Calculated properties

HfZrNbTe₆ in P3m1, trigonal, +1.6% biaxial strain parallel to (0001) by DFT (LDA) => density of states within about 0.2 eV of the Fermi level 0.508 states/eV per atom
PtCu₂Al in P4/mmm, tetragonal by DFT-r2SCAN => density of states within about 0.2 eV of the Fermi level 0.369 states/eV per atom, mean Fermi velocity 6.919 10⁵ m/s, shear modulus (Hill average) 64.05 GPa, Young's modulus (Hill average) 172.0 GPa, elastic constant C11 237.3 GPa, elastic constant C12 180.0 GPa
Ca₂Rh₂Mg in Immm, orthorhombic by DFT-r2SCAN => density of states within about 0.2 eV of the Fermi level 0.449 states/eV per atom
RhCo₃Zn₄ in P4/mmm, tetragonal, with the lattice vectors of RhPt₃Zn₄ by DFT-HSE06 (remark: doubtful: the cell isn't fully relaxed) => density of states within about 0.2 eV of the Fermi level 0.341 states/eV per atom, spin polarisation near the Fermi level -13.84 %, largest spin moment on one atom 1.918 μB
ordered Ge₀.₅Si₃.₅C in R3m, rhombohedral, external pressure of 2 GPa by PBEsol+D3(BJ) => density of states within about 0.2 eV of the Fermi level 0.095 states/eV per atom
rock-salt NbC in Fm-3m, +0.75% uniaxial strain along [111] by DFT-HSE06 => density of states within about 0.2 eV of the Fermi level 0.286 states/eV per atom, mean Fermi velocity 10.31 10⁵ m/s, energy relative to the unstrained cell 1.052 meV/atom, uniaxial stress, positive in tension 3.909 GPa
Na₂RuBr₆ in R-3, rhombohedral by DFT-PBEsol => density of states within about 0.2 eV of the Fermi level 0.586 states/eV per atom, spin polarisation near the Fermi level -99.51 %, largest spin moment on one atom 1.449 μB
V₃Co₄Zn in R-3m, rhombohedral by BEEF-vdW => density of states within about 0.2 eV of the Fermi level 0.774 states/eV per atom, spin polarisation near the Fermi level 85.79 %, largest spin moment on one atom 1.176 μB